Relaxed structures from a DFT study of a Si vacancy near the interface of SiO2 on Si(111)

They can include metastable forms and reference structures, such as a clean host or a free molecule. Learned potentials proposed many of the starting structures, and made any amorphous part.

A periodic cell (H12O170Si363), relaxed in HSE06:
545
Lattice="11.5491 13.3358 0 -11.5491 13.3358 0 -0.2515 0.7446 30.4363" pbc="T T T"
Si -2.009 3.617 0.563
Si -2.008 16.952 0.567
Si -0.112 0.277 0.701
Si 1.955 3.453 0.747
Si 0.027 6.897 0.713
Si 3.75 6.929 0.712
Si -5.956 10.331 0.707
Si -1.964 10.258 0.674
Si 1.844 10.28 0.739
Si 5.595 10.329 0.695
Si -3.958 13.543 0.655
Si 7.599 13.539 0.659
Si -0.112 13.622 0.706
Si 0.016 20.234 0.739
Si 3.749 20.266 0.741
Si -1.974 23.589 0.684
Si 1.84 23.609 0.743
Si -3.926 6.851 0.85
Si -7.775 13.728 0.794
Si 3.769 13.73 0.799
Si 1.95 16.792 0.762
Si -5.88 16.93 0.836
Si 5.669 16.932 0.838
Si -3.94 20.186 0.835
Si -0.092 2.503 1.443
Si -3.963 9.168 1.353
Si 7.58 9.162 1.359
Si -9.704 12.519 1.448
Si -3.905 15.799 1.409
Si 7.644 15.799 1.406
Si 1.894 5.722 1.475
Si -1.935 5.802 1.485
Si -7.809 9.147 1.539
Si -0.062 9.132 1.493
Si 3.745 9.146 1.521
Si -5.885 12.522 1.518
Si -2.017 12.475 1.47
Si 1.843 12.523 1.455
Si 5.664 12.521 1.511
Si 9.534 12.47 1.477
Si -0.094 15.843 1.46
Si -1.949 19.137 1.486
Si 1.888 19.059 1.495
Si -0.068 22.469 1.505
Si -5.894 19.154 1.574
Si 5.661 19.155 1.579
Si -7.734 15.836 1.766
Si 3.815 15.839 1.772
Si -0.088 2.493 3.82
Si -1.972 5.803 3.841
Si 1.861 5.778 3.843
Si -0.084 9.14 3.845
Si -3.946 9.162 3.757
Si 7.604 9.153 3.763
Si -9.714 12.496 3.82
Si -2.015 12.484 3.831
Si 1.836 12.499 3.826
Si 9.535 12.478 3.833
Si -3.914 15.806 3.798
Si -0.09 15.831 3.837
Si 7.636 15.806 3.793
Si -1.978 19.136 3.843
Si -7.799 9.142 3.886
Si 3.764 9.147 3.869
Si -5.873 12.495 3.87
Si 5.678 12.495 3.865
Si 1.856 19.109 3.861
Si -5.876 19.158 3.909
Si 5.673 19.157 3.911
Si -0.089 22.471 3.856
Si -7.77 15.823 4.054
Si 3.78 15.824 4.059
Si -3.918 4.699 4.599
Si -0.068 4.697 4.645
Si -2.028 8.044 4.596
Si 1.84 8.016 4.618
Si -5.849 8.057 4.635
Si 5.702 8.055 4.643
Si -7.802 11.378 4.64
Si -3.938 11.368 4.611
Si -0.085 11.374 4.613
Si 3.751 11.38 4.639
Si 7.61 11.361 4.607
Si -2.005 14.706 4.627
Si 9.546 14.703 4.614
Si -3.921 18.033 4.605
Si 1.824 21.341 4.646
Si -2.028 21.371 4.61
Si -0.085 24.706 4.614
Si 3.766 4.724 4.724
Si -9.737 14.698 4.663
Si -5.817 14.7 4.68
Si 1.814 14.7 4.675
Si 5.734 14.701 4.68
Si -0.075 18.033 4.663
Si 3.767 18.059 4.734
Si -3.926 4.709 6.959
Si -0.081 4.707 6.993
Si -2.027 8.048 6.967
Si 1.839 8.03 6.973
Si 5.699 8.049 7.003
Si -5.858 8.05 6.989
Si -7.799 11.372 6.996
Si -3.934 11.372 6.977
Si -0.09 11.377 6.975
Si 3.757 11.377 7.001
Si 7.616 11.36 6.971
Si -9.735 14.695 7.017
Si -5.839 14.696 7.022
Si -2.014 14.71 6.993
Si 1.818 14.698 7.03
Si 5.714 14.698 7.023
Si 9.538 14.704 6.975
Si -3.927 18.042 6.966
Si -0.087 18.038 7.015
Si 1.81 21.345 7.009
Si -2.026 21.367 6.986
Si -0.094 24.704 6.973
Si 3.762 4.718 7.051
Si 3.762 18.051 7.061
Si -0.108 0.244 7.79
Si -2.012 3.596 7.751
Si 1.83 3.591 7.784
Si -3.941 6.929 7.773
Si -0.095 6.941 7.753
Si 3.768 6.944 7.789
Si -5.86 10.27 7.767
Si -2.009 10.268 7.773
Si 1.826 10.253 7.76
Si 5.692 10.27 7.782
Si -7.789 13.596 7.784
Si -3.923 13.588 7.796
Si -0.107 13.587 7.802
Si 3.767 13.6 7.794
Si 7.63 13.576 7.777
Si -5.843 16.931 7.761
Si -2.018 16.936 7.779
Si 1.831 16.927 7.805
Si 5.711 16.933 7.769
Si -0.123 20.247 7.83
Si -3.938 20.255 7.795
Si 3.762 20.28 7.79
Si -2.011 23.591 7.774
Si 1.82 23.579 7.756
Si -2.017 3.604 10.099
Si 1.825 3.597 10.127
Si -3.947 6.937 10.139
Si -0.092 6.95 10.109
Si 3.763 6.931 10.136
Si 1.823 10.249 10.117
Si -5.858 10.265 10.119
Si -2.008 10.283 10.14
Si 5.696 10.268 10.139
Si -7.795 13.594 10.146
Si 7.618 13.578 10.127
Si 11.434 13.579 10.146
Si -5.845 16.931 10.1
Si -2.028 16.943 10.136
Si 5.714 16.936 10.113
Si 3.753 20.271 10.134
Si -2.01 23.594 10.141
Si 1.812 23.569 10.106
Si -3.939 13.601 10.153
Si -0.113 13.593 10.16
Si 3.765 13.604 10.159
Si 1.829 16.933 10.151
Si -0.147 20.23 10.218
Si -3.95 20.253 10.167
Si -0.11 2.484 10.881
Si -2.005 5.831 10.883
Si 1.827 5.827 10.892
Si -7.793 9.162 10.882
Si -3.925 9.169 10.915
Si -0.101 9.155 10.95
Si 3.762 9.155 10.891
Si -9.731 12.45 10.882
Si -5.861 12.476 10.916
Si 1.826 12.467 10.894
Si 5.696 12.486 10.94
Si -7.775 15.847 10.874
Si -3.935 15.834 10.922
Si -0.11 15.829 10.913
Si 7.63 15.803 10.889
Si 3.785 15.854 10.898
Si -5.877 19.127 10.924
Si 5.671 19.147 10.917
Si 1.833 19.156 10.931
Si -3.928 22.489 10.932
Si -2.039 12.497 10.978
Si 9.514 12.473 10.963
Si -0.104 22.467 10.953
Si -2.092 19.112 11.062
Si -0.107 2.488 13.221
Si -2 5.837 13.23
Si 1.803 5.838 13.242
Si 3.763 9.151 13.232
Si -9.742 12.432 13.225
Si 1.816 12.459 13.239
Si 7.643 15.8 13.236
Si -7.763 15.874 13.213
Si 3.8 15.885 13.244
Si 3.752 22.493 13.221
Si -3.916 9.177 13.275
Si -0.114 9.158 13.328
Si -5.87 12.452 13.27
Si 5.694 12.488 13.304
Si 9.489 12.482 13.335
Si -3.954 15.844 13.278
Si -0.112 15.841 13.258
Si -5.918 19.102 13.282
Si 5.655 19.14 13.276
Si 1.826 19.159 13.285
Si -3.923 22.484 13.294
Si -0.113 22.451 13.319
Si -2.07 12.527 13.352
Si -2.187 19.058 13.489
Si -9.688 14.702 13.814
Si -5.858 8.055 13.946
Si 1.867 14.723 13.854
Si 7.635 18.037 13.932
Si -0.092 4.705 14.02
Si 5.689 8.011 13.962
Si 1.853 8.052 14.043
Si -7.801 11.359 14.031
Si 3.755 11.359 14.021
Si -5.863 14.693 13.956
Si 5.702 14.742 14.03
Si 3.679 4.747 14.12
Si -2.043 8.021 14.126
Si -0.141 11.405 14.074
Si 9.556 14.722 14.112
Si -2.028 14.777 14.134
Si -0.114 18.058 14.057
Si -2.042 21.325 14.142
Si 1.863 21.378 14.055
Si -0.138 24.693 14.069
Si 7.581 11.346 14.179
Si -3.97 11.368 14.179
Si 3.734 18.074 14.188
Si -4.215 17.915 14.41
Si -9.617 14.696 16.092
Si 1.941 14.7 16.137
Si 7.707 18.011 16.244
Si 5.885 7.847 16.265
Si -5.811 8.083 16.26
Si -5.779 14.824 16.271
Si 0.011 4.731 16.367
Si 1.921 8.078 16.393
Si 3.791 11.295 16.361
Si -7.767 11.422 16.38
Si -0.185 11.459 16.429
Si 5.716 14.755 16.375
Si 0.013 18.125 16.384
Si 1.962 21.441 16.404
Si -0.153 24.71 16.425
Si -2.04 7.975 16.519
Si 9.609 14.753 16.502
Si -2.024 14.995 16.515
Si -7.758 18.107 16.535
Si -1.943 21.311 16.509
Si 7.569 11.325 16.592
Si -3.978 11.395 16.595
Si 3.783 18.102 16.629
Si -5.581 17.16 16.715
Si -11.468 13.638 17.048
Si 3.817 13.552 17.031
Si -7.703 13.689 17
Si 1.861 3.452 17.129
Si 1.769 10.329 17.083
Si 0.009 13.768 17.057
Si 1.817 23.676 17.102
Si -1.908 3.694 17.23
Si -4.066 6.813 17.151
Si 0.003 6.952 17.155
Si 5.646 10.044 17.23
Si 7.617 13.642 17.169
Si -3.918 13.727 17.161
Si 1.829 16.813 17.17
Si 5.812 16.996 17.156
Si -3.742 19.892 17.161
Si 0.078 20.33 17.194
Si 3.924 7.06 17.272
Si -5.955 10.204 17.27
Si -2.041 10.205 17.289
Si -2.028 17.416 17.29
Si 3.907 20.427 17.302
Si -2.036 23.518 17.315
O -5.114 17.414 18.302
H 3.755 13.583 18.511
H -7.753 13.741 18.478
O -10.988 13.808 18.625
O 0.511 13.871 18.633
O 1.581 2.992 18.707
O -4.621 6.487 18.696
O 1.638 10.341 18.713
O -4.394 19.866 18.699
O 1.68 23.688 18.732
O 5.301 9.804 18.844
O -4.133 13.891 18.79
O 7.44 13.851 18.793
O 1.565 16.37 18.752
O 6.151 17.237 18.761
O -1.804 3.926 18.868
O 4.195 7.409 18.89
O -6.26 9.882 18.88
O -1.996 9.966 18.932
O -1.631 17.351 18.905
O 4.167 20.818 18.908
O -1.994 23.31 18.958
Si 0.196 6.842 19.484
Si -10.322 14.973 19.529
Si -4.837 18.506 19.497
Si 0.214 20.215 19.538
Si 1.199 15.011 19.555
Si 6.578 18.533 19.643
Si 4.576 8.71 19.821
Si -6.967 8.763 19.848
H 1.238 5.86 19.858
H 1.242 19.22 19.917
O -1.264 6.29 20.024
O 0.631 8.303 20.098
Si 1.639 9.582 20.128
O -3.546 11.696 20.068
O 8.01 11.694 20.13
Si -3.514 13.302 20.144
O -1.25 19.688 20.104
O 0.659 21.674 20.139
Si -2.006 4.846 20.198
Si 8.048 13.301 20.167
Si 1.666 22.952 20.159
O -2.007 13.826 20.334
O 9.553 13.833 20.344
O -8.992 14.414 20.256
O 2.528 14.432 20.266
Si -1.934 18.211 20.252
O -3.597 4.939 20.449
Si -2.623 10.404 20.355
O -3.546 18.159 20.4
Si -2.621 23.729 20.385
O 3.173 9.198 20.457
O -6.112 18.59 20.518
O 3.195 22.585 20.519
O 0.159 1.921 20.701
O 0.131 15.283 20.729
O 5.332 18.729 20.671
O -5.975 8.503 21.122
O 5.554 8.485 21.113
O -3.527 9.267 21.051
O -3.538 22.587 21.055
O 1.158 10.66 21.221
O 1.168 24.037 21.235
O -1.457 10.744 21.394
O -4.343 13.792 21.404
O 7.213 13.836 21.403
Si -0.904 14.254 21.424
Si 10.665 14.256 21.426
O -1.451 24.048 21.427
O -1.398 4.184 21.519
O -6.773 14.701 21.545
O 4.766 14.71 21.537
O -1.355 17.564 21.59
Si -8.37 14.776 21.692
Si 3.17 14.791 21.696
O -0.136 12.924 21.914
O -0.149 26.255 21.937
Si 6.73 9.146 22.037
Si -4.798 9.159 22.046
Si -0.087 11.312 21.997
Si -0.089 24.645 22.023
O -8.818 16.273 22.124
O 2.729 16.287 22.139
Si -6.293 18.777 22.139
Si 5.202 18.849 22.281
Si -5.515 14.181 22.398
Si 6.03 14.208 22.392
O 1.448 6.763 22.521
O 3.986 6.355 22.62
O -5.218 10.608 22.622
O 6.324 10.6 22.615
O -1.535 15.134 22.635
O 10.065 15.145 22.645
O -4.885 19.408 22.595
O 1.393 20.141 22.599
O -4.9 6.089 22.684
O -8.899 13.758 22.841
O 2.655 13.767 22.847
O 3.95 19.775 22.764
Si -1.087 3.375 22.865
H 0.672 7.172 22.902
Si -1.089 16.68 22.901
O -6.356 17.383 22.953
H 0.617 20.554 22.975
O 5.132 17.439 23.067
O 0.454 3.496 23.235
O -5.976 12.942 23.288
O 5.592 12.953 23.275
O 0.448 16.721 23.292
O -4.397 8.392 23.435
O -4.949 15.284 23.414
O 6.578 15.326 23.399
O -4.439 21.7 23.421
Si 2.015 3.385 23.511
Si 2.624 6.307 23.537
O 0.026 10.861 23.53
Si 2.016 16.709 23.537
Si 2.563 19.67 23.616
O 0.03 24.186 23.552
Si -5.501 11.545 23.899
Si 6.054 11.551 23.885
Si -4.502 6.888 24.012
Si -4.522 20.18 23.956
O -1.837 4.02 24.124
O 2.535 4.789 24.052
Si -5.55 16.595 24.106
Si 5.993 16.611 24.15
O 2.464 18.135 24.075
O -1.828 17.32 24.168
Si -9.276 14.027 24.4
Si 2.295 14.032 24.412
O -3.112 6.317 24.639
O -9.214 15.617 24.643
O -3.126 19.628 24.592
O -10.789 13.579 24.676
O 0.777 13.6 24.691
O 2.394 15.618 24.664
O -6.722 11.032 24.816
O 4.835 11.035 24.802
O -4.32 17.372 24.77
O 7.236 17.386 24.795
O 2.412 7.146 24.928
Si 0.736 10.576 24.939
O 2.314 10.877 24.932
O -4.215 11.743 24.875
O 7.34 11.751 24.863
H -1.667 13.1 24.89
H 9.864 13.096 24.892
O -5.742 19.906 25.009
O 2.373 20.474 25.018
Si 0.727 23.915 24.97
O 2.307 24.207 24.97
Si -2.895 4.752 25.067
Si -2.906 18.076 25.064
O 5.819 19.972 25.059
O 0.611 9.007 25.245
O -8.23 13.241 25.345
O -6.56 16.248 25.317
O 0.587 22.352 25.295
O 3.335 13.234 25.351
O 5.025 16.211 25.376
Si 3.561 11.649 25.58
Si -7.993 11.659 25.591
Si -0.415 13.052 25.641
Si -0.431 26.391 25.64
Si 1.507 7.918 26.032
O 0.025 11.53 26.031
Si 1.472 21.267 26.098
O 0.011 24.876 26.052
Si -4.001 11.966 26.467
Si 7.538 11.98 26.457
O -2.454 4.629 26.616
O -2.49 17.979 26.624
Si -5.803 19.593 26.605
Si 5.746 19.618 26.643
O 7.511 13.545 26.846
O 0.379 7.132 26.923
O -2.598 11.287 26.905
O 8.939 11.308 26.914
O -4.008 13.53 26.855
Si -6.467 16.595 26.893
Si 5.095 16.605 26.94
O -0.561 13.941 26.97
O 10.981 13.965 26.953
O -5.738 18.037 27.021
O 5.806 18.058 27.038
O 0.344 20.468 26.967
O 2.502 8.571 27.132
O -4.507 20.369 27.132
O 4.38 6.793 27.242
O -4.497 7.035 27.172
O 3.764 11.429 27.172
O -7.774 11.459 27.184
O 2.471 21.92 27.193
O -5.173 11.255 27.289
O 6.363 11.261 27.267
O 4.376 20.147 27.276
O -5.64 15.443 27.648
O -7.908 16.656 27.595
O 3.645 16.67 27.622
O 5.927 15.479 27.727
O -0.608 3.146 27.813
O -0.893 9.368 27.777
O -3.08 15.748 27.835
O 8.497 15.735 27.826
O -0.63 16.476 27.782
O -0.922 22.708 27.798
Si -2.122 3.699 27.901
O -9.971 15.113 27.937
O 1.571 15.134 27.93
Si -2.138 17.04 27.898
Si -0.61 7.781 28.043
Si 3.775 8.072 27.996
O -6.663 9.235 28.035
O 4.901 9.218 28.015
Si -6.529 10.838 28.017
Si 5.019 10.824 28.002
Si -4.26 14.683 27.955
Si 7.302 14.687 27.968
Si -0.024 14.997 28.048
Si 3.762 21.422 28.03
Si -0.019 1.656 28.053
O -2.049 7.045 28.054
Si -2.212 10.262 28.091
O -2.083 20.386 28.081
Si -0.646 21.122 28.078
Si -2.242 23.606 28.094
O -3.482 22.571 28.236
Si -3.542 7.618 28.295
O -3.447 9.227 28.261
Si -3.581 20.962 28.278
Si -8.847 15.975 28.706
Si 2.692 15.984 28.717
O -2.322 4.426 29.339
O -2.313 17.759 29.343
O -0.448 1.073 29.495
O 0.018 7.606 29.516
O 3.383 7.682 29.503
O -2.051 11.086 29.467
O -6.489 11.346 29.538
O 5.066 11.332 29.523
O -4.287 14.089 29.453
O 7.301 14.071 29.457
O -0.448 14.436 29.5
O -0.007 20.949 29.543
O 3.381 21.024 29.535
O -2.084 24.418 29.476
O 2.002 3.817 29.592
O -8.027 14.919 29.633
O 3.502 14.918 29.639
O 1.986 17.157 29.605
O -4.218 7.21 29.686
H 1.607 10.99 29.683
O -4.268 20.56 29.667
H 1.603 24.308 29.688
H -6.289 17.681 29.792
H 5.253 17.687 29.795
